Simulation summary

crystal  case  functional  remark  ²H quadrupole coupling constant C_Q [MHz]  η (EFG)
low-density amorphous structure of InGaZnO₄ at 5.24 grams per cubic centimetre  H atom (neighbours Zn at 1.73 Å (which has 3 O), Zn at 1.78 Å (3 O); nearest O at 2.88 and 2.93 Å) at interstitial H (charge -1; as H on metal; nearest metals Zn at 1.7 Å, Zn at 1.8 Å, Zn at 3.5 Å, Ga at 3.6 Å and In at 3.7 Å)  DFT-r2SCAN  such values missed their lab check, which had only other elements; a learned potential made the glass; usually not the lowest form at this charge; includes a lasting rearrangement of the glass  0.062  0.08
amorphous In-Ga-Zn oxide (In:Ga:Zn = 1:1:2)  H atom (of a hydroxyl; nearest O at 0.966 and 2.62 Å; its O has Zn at 1.91 Å (which has 4 O), Zn at 2.05 Å (5 O)) at interstitial H (charge -1; as a hydroxyl; nearest metals Zn at 2.5 Å, Zn at 2.6 Å, Ga at 2.9 Å, In at 3.4 Å and Ga at 3.5 Å)  LAK on r2SCAN geometries  such values missed their lab check, which had only other elements; a learned potential made the glass; metals trap two of the electrons, and in HSE06 such forms are almost never as stable as charge +1  0.304  0.06